DFT results

Formula  Space group  System  Functional  Remark  Effective mass of electrons [m_0]
ScC3O6H3  R3m  -  DFT-r2SCAN  -  1.20
triclinic C12H10N2Te2  P1, no. 1  -  r2SCAN+D3(BJ)-ATM+SOC  doubtful: the cell isn't fully relaxed  3.96
tetragonal Rb2PbF2I4  I4/mmm, no. 139  lattice parameters set to Cs2PbF2I4 values  DFT-HSE06  -  0.49
tetragonal LaAgTiO4  P4/nmm, no. 129  12 GPa  DFT-r2SCAN  -  0.83
rhombohedral C5N4  R3c, no. 161  +3% isotropic strain within the (11-20) plane  r2SCAN+rVV10  doubtful  2.12
Rb3NbO8  I-42m  -  DFT-PBEsol  -  2.00
triclinic Se2S  P1, no. 1  -1.2% isotropic strain within the (001) plane  r2SCAN+D3(BJ)  -  0.37
CH2Br2  C2/c  -  DFT (LDA)  -  0.73
Cs3NbO4  Imm2  -1.5% biaxial strain in the (001) plane  vdW-DF  -  0.54
hexagonal LuAgO2  P63/mmc, no. 194  +2.25% shear deformation between [0001] and [1-100]  DFT-r2SCAN  -  0.52
tetragonal Hf2GeSiO8  P-4m2, no. 115  +1.5% isotropic strain within the (001) plane  DFT-PBEsol  -  0.58
r-boron nitride  R3m, no. 160  +3% shear deformation between [1-100] and [11-20]  rVV10  -  0.51
trigonal germanium carbide  P3m1, no. 156  -  r2SCAN+D3(BJ)  -  0.45
monoclinic Si2H4O2SSe  Pc, no. 7  2 GPa  optB88-vdW  doubtful: the k-points may have missed a band edge, or a crossing of bands  1.06
monoclinic SrZrSbPO8  Cm, no. 8  lattice parameters set to SrZrSbAsO8 values  AM05  -  0.90
RhBiS  P213  at 3 GPa  TASK  doubtful  0.46